DFT results

| Compound | Case | Theory | Remark | Isotropic ¹⁴N hyperfine coupling a [MHz] | Axial ¹⁴N hyperfine coupling b (A∥ = a + 2b) [MHz] |
|---|---|---|---|---|---|
| AlN | Sb-for-N substitution, charge +2, spin 1, about Cs symmetry, nucleus: N with 4 Al at 1.87 to 1.90 Å, 3.04 Å from the atom with the most spin | r²SCAN on HSE06 geometries | in a test radical the isotropic part was over 25% off the all-electron value | 5.53 | 1.92 |